Calculated properties

PBEsol gives Al incorporated on the Ga sublattice in SrGaSi in P-6m2, No. 187 (sublattice concentration 1/8) a ΔE_sub of 0.29 eV. rMS-RPBEl gives vanadium incorporated on the Re sublattice in double perovskite Ba2CaReO6 in I4/m, No. 87 (sublattice concentration 1/4) (remark: doubtful: it includes the strain energy of another functional's geometry) a ΔE_sub of -3.27 eV.